Computed values

When HfTi2Ga (P4/mmm) is calculated with WC, the density of states within about 0.2 eV of the Fermi level is 0.889 states/eV per atom.
When Ti2AuC (R3m) is calculated with HSE12s, the density of states within about 0.2 eV of the Fermi level is 0.809 states/eV per atom and the mean Fermi velocity is 2.138 10⁵ m/s.
We ran vdW-DF-cx on WAg5 (R32) (remark: doubtful: it includes the strain energy of another functional's geometry) and found that its energy of formation is 0.58 eV/atom.
We ran PET-MAD-S 1.6 (machine-learned potential) on CdHg3Te4 (Amm2) (+5.4% shear strain between [001] and [100]) and found that its lowest optical phonon at the zone centre (negative if imaginary) is 13.05 cm⁻¹.